Simulation summary

* monoclinic Ga2BaI4 [C2/m]: r2SCAN+rVV10 electron mass (along b) 0.28 m_e, electron mass (along c) 0.60 m_e, electron mass (normal to the bc plane) 1.1 m_e
* tetragonal InCd2LiS4 [I-42m]: r²SCAN electron mass (in the ab plane) 0.24 m_e, electron mass (along c) 0.25 m_e
* Li2Ga7 [Cm]: r²SCAN electron mass (along a) 0.16 m_e, electron mass (along b) 0.31 m_e, electron mass (normal to the ab plane) 0.61 m_e
* triclinic Cu3La8O16 [P-1]: r²SCAN electron mass (at 6° from a) 3.6 m_e, electron mass (at 17° from [01−1]) 4.6 m_e, electron mass (at 11° from [011]) 12 m_e
* monoclinic C8H10Mn3N8O10 [P21/c]: r2SCAN+rVV10 electron mass (along b) 7.8 m_e, electron mass (at 23° from [101]) 12 m_e, electron mass (at 7° from [10−1]) 26 m_e
* orthorhombic TaAgCs2S4 [Fddd]: r2SCAN+rVV10 electron mass (along a) 1.2 m_e, electron mass (along c) 2.9 m_e, electron mass (along b) 5.0 m_e
* trigonal LuTmCs2S4 [P-3m1]: r2SCAN+rVV10 electron mass (in the ab plane) 0.44 m_e, electron mass (along c) 0.53 m_e
* triclinic silver(II) fluorosulfate (AgS2O6F2) [P-1]: r2SCAN+rVV10 electron mass (at 2° from a) 3.8 m_e
* In2IrO6 [Pnnm]: r²SCAN electron mass (along c) 2.1 m_e, electron mass (along b) 2.8 m_e, electron mass (along a) 4.7 m_e
* kesterite-type CZGS: r²SCAN electron mass (in the ab plane) 0.22 m_e, electron mass (along c) 0.21 m_e
* C6O2F4 [P21/c]: r2SCAN+rVV10 electron mass (along b) 0.89 m_e, electron mass (at 12° from c) 30 m_e
* CsLiMo3O10 [Pnma]: r²SCAN electron mass (along b) 0.82 m_e
* monoclinic C15H10AgN5O4 [P21]: r2SCAN+rVV10 electron mass (along a) 3.5 m_e, electron mass (along b) 7.4 m_e
* orthorhombic Sm2TlLiS4 [Cmcm]: r2SCAN+rVV10 electron mass (along a) 0.31 m_e, electron mass (along b) 0.88 m_e, electron mass (along c) 4.8 m_e
* rhombohedral CmTlPo2 [R-3m]: r2SCAN+rVV10 electron mass (in the ab plane) 0.47 m_e, electron mass (along c) 2.9 m_e
* rhombohedral NdTlTe2 [R-3m]: r2SCAN+rVV10 electron mass (in the ab plane) 0.40 m_e, electron mass (along c) 3.3 m_e